{"compound": "In₃La₃Rh₂(010)", "space_group": "No. 12", "system": "thickness t = 11.9 Å", "method": "HSEsol", "theoretical band-gap energy [eV]": 0.00}
{"compound": "Au₂Zr", "system": "slab cut parallel to the (110) plane, ca. 10 Å thick, outermost gold exchanged for silver", "method": "PBEsol", "theoretical band-gap energy [eV]": 0.00}
{"compound": "Zr4Ni8AlGaSb2", "space_group": "C2/m", "method": "PBEsol+DMFT", "theoretical band-gap energy [eV]": 0.00}
{"compound": "Rh₄Sc₂SnZn(101̄0)", "space_group": "No. 166", "system": "thickness t = 6.4 Å", "method": "optPBE-vdW", "theoretical band-gap energy [eV]": 0.00}
{"compound": "ordered Hg₀.₄Zn₀.₆Te(010)", "space_group": "No. 8", "system": "thickness t = 6.6 Å", "method": "HSE06", "theoretical band-gap energy [eV]": 2.01}
{"compound": "CuO₆Y₃(110)", "space_group": "No. 2", "system": "thickness t = 5.8 Å", "method": "HISS", "theoretical band-gap energy [eV]": 3.15}
{"compound": "In₃IrRh₂", "system": "slab cut parallel to the (010) plane, around 13 Å thick, {110} surface in the parent cubic setting", "method": "HISS+SOC", "theoretical band-gap energy [eV]": 0.00}
{"compound": "GeHfN₂O(010)", "space_group": "No. 9", "system": "thickness t = 9.3 Å", "method": "LDA", "remark": "doubtful: the cells may differ in a second way, such as a distortion that only some of them made, so their differences needn't come from the stated change", "theoretical band-gap energy [eV]": 1.81}
{"compound": "Au₄CoRu₄", "space_group": "No. 139", "method": "r²SCAN", "theoretical band-gap energy [eV]": 0.00}
{"compound": "Al₂CuNi₂(112̄0)", "space_group": "No. 160", "system": "thickness t = 9.3 Å", "method": "HSE06", "theoretical band-gap energy [eV]": 0.00}
{"compound": "ordered Cu₂HfSe₂.₅S₀.₅", "space_group": "No. 6", "method": "B1WC", "theoretical band-gap energy [eV]": 1.27}
{"compound": "AsCuIn₂Se₂(100)", "space_group": "No. 119", "system": "thickness t = 6.3 Å", "method": "r²SCAN", "theoretical band-gap energy [eV]": 0.00}
{"compound": "RbSe₄TaTl₂", "space_group": "No. 121", "method": "RS-DDH", "theoretical band-gap energy [eV]": 3.18}
{"compound": "Cd₂F₅K(100)", "space_group": "No. 71", "system": "thickness t = 8.7 Å", "method": "HSE06", "theoretical band-gap energy [eV]": 5.20}
{"compound": "Al₂As₂GaP(001)", "space_group": "No. 71", "system": "thickness t = 17.0 Å", "method": "r²SCAN", "theoretical band-gap energy [eV]": 0.00}
{"compound": "BaO₆RhTe", "system": "slab cut parallel to the (112̄0) plane, ~8 Å thick, indexed on the ordered crystal's axes, outermost O replaced by Se", "method": "HISS", "theoretical band-gap energy [eV]": 0.00}
{"compound": "Br₆CdInTl(112̄0)", "space_group": "No. 149", "system": "thickness t = 7.0 Å", "method": "LDA", "theoretical band-gap energy [eV]": 2.81}
{"compound": "Fe₅ScTa₄(110)", "space_group": "No. 123", "system": "thickness t = 4.3 Å", "method": "HISS", "theoretical band-gap energy [eV]": 0.00}
{"compound": "MoO₃Y", "space_group": "No. 62", "method": "HSE12s", "remark": "not the ground state", "theoretical band-gap energy [eV]": 2.22}
{"compound": "V4W", "space_group": "R-3m", "method": "HSE06", "theoretical band-gap energy [eV]": 0.00}
{"compound": "CsCl-type uranium arsenide(110)", "system": "thickness t = 14.6 Å", "experiment": "bulk UAs (Fm-3m): band gap 0 eV (a metal, no gap)", "method": "HSEsol", "theoretical band-gap energy [eV]": 0.00}
{"compound": "In2Ga3P4As", "space_group": "Cm", "system": "(010) surface, 6.0 Å film", "method": "HISS+SOC", "theoretical band-gap energy [eV]": 1.34}
{"compound": "AsCu₃Te₄(110)", "space_group": "No. 31", "system": "thickness t = 10.9 Å", "method": "HSE06", "theoretical band-gap energy [eV]": 0.00}
{"compound": "Ca₄Se₅Y(110)", "space_group": "No. 87", "system": "thickness t = 13.0 Å", "method": "HSE06", "theoretical band-gap energy [eV]": 0.00}
{"compound": "Cr₈Ru₅(101̄1)", "space_group": "No. 166", "system": "thickness t = 11.8 Å", "method": "HSE06", "theoretical band-gap energy [eV]": 0.00}
{"compound": "YScAs", "space_group": "P4/nmm", "system": "(100) surface, 12.2 Å film", "method": "r2SCAN+SOC", "theoretical band-gap energy [eV]": 0.00}
{"compound": "AuGa₃Ge₂La₃(101̄0)", "space_group": "No. 189", "system": "thickness t = 18.9 Å", "method": "HISS", "theoretical band-gap energy [eV]": 0.00}
{"compound": "BeCl₃Rb(010)", "space_group": "No. 36", "system": "thickness t = 6.9 Å", "method": "HSE06", "theoretical band-gap energy [eV]": 6.45}
{"compound": "CoLaSr", "space_group": "No. 63", "method": "r2SCAN+SOC", "theoretical band-gap energy [eV]": 0.00}
{"compound": "TiVC2", "space_group": "P63/mmc", "method": "HSEsol", "theoretical band-gap energy [eV]": 0.00}
{"compound": "ordered Hf₀.₅Zr₀.₅B₂(112̄0)", "space_group": "No. 191", "system": "thickness t = 4.7 Å", "method": "HSE06", "theoretical band-gap energy [eV]": 0.00}
{"compound": "BaSr₂Zn", "system": "slab cut parallel to the (110) plane, ~8 Å thick, indexed on the ordered crystal's axes, outermost Ba replaced by Ca", "method": "HSE06", "theoretical band-gap energy [eV]": 0.00}